Simulation summary

| Formula | Symmetry | Case | Method | E_strained − E_unstrained [meV per atom] | Average in-plane stress (σxx + σyy)/2 (tensile > 0) [GPa] |
|---|---|---|---|---|---|
| cubic perovskite BaMoO3 | Pm-3m | -2% biaxial strain in the (110) plane | PBEsol | 11.32 | -7.160 |
| AgCu5Sn2 | #6 | +1% biaxial strain parallel to (010) | PBEsol | 0.913 | 1.228 |